Simulation summary

We ran PET-OMAD-S (machine-learned potential) on the (100) surface of TaGeSb (P4/nmm) (7.4 Å film) and found that its surface energy per unit area is 1.63 J/m².
We ran r²SCAN on the monoclinic Pd<sub>2</sub>TeSe<sub>2</sub>S(100) surface (P2<sub>1</sub>) (thickness t = 6.1 Å) (remark: doubtful: it includes the strain energy of another functional's geometry) and found that its surface energy per unit area is 0.35 J/m².
When the cubic NaBa<sub>2</sub>O<sub>6</sub>I(110) surface (Fm-3m) (thickness t = 5.9 Å) is calculated with PBEsol+D3 (remark: doubtful: it includes the strain energy of another functional's geometry), the surface energy per unit area is 1.04 J/m².
We ran HSE06 on the monoclinic La<sub>2</sub>AlSi(100) surface (P2<sub>1</sub>/m) (thickness t = 5.8 Å) (remark: doubtful: it includes the strain energy of another functional's geometry) and found that its surface energy per unit area is 1.10 J/m².
When the tetragonal Mg<sub>2</sub>Sn<sub>5</sub>(100) surface (P4/mbm) (thickness t = 15.6 Å) is calculated with r²SCAN (remark: doubtful: it includes the strain energy of another functional's geometry), the surface energy per unit area is 0.46 J/m².
When the trigonal LiSrZnF<sub>6</sub>(11-20) surface (P312) (thickness t = 5.1 Å) is calculated with PBEsol, the surface energy per unit area is 0.36 J/m².
When the cubic Sr<sub>2</sub>PdAg(110) surface (Fm-3m) (thickness t = 10.6 Å) is calculated with PET-MAD-S 1.6 (machine-learned potential), the surface energy per unit area is 0.58 J/m².
When the rhombohedral Ni<sub>3</sub>Fe(11-20) surface (R-3m) (thickness t = 3.7 Å) is calculated with PBEsol, the surface energy per unit area is 2.66 J/m².